Computed values

The point defect Ir_In in bixbyite In2O3 [Ia-3] (at the In site with 6 O neighbors (average distance 2.18 Å), spin moment 2 μB in the +2 charge state and 1 μB in the +1 charge state) was studied in HISS + one-dimensional multiphonon theory with HSE06 coupling (remark: from an extrapolated curve; other routes probably dominate; such values missed their lab check badly, and real capture can be far faster), where its direct multiphonon electron capture cross-section at 300 K, charge state +2 equals 6.4e-18 cm².